Within hybrid DFT (HSE06), InLaZn (P31m) is found to have a DOS near EF (about ±0.4 eV) of 0.522 states/eV per atom.